DFT results

HSE06 predicts that CaVO2F3 (Cc) has a calculated direct band gap of 5.02 eV.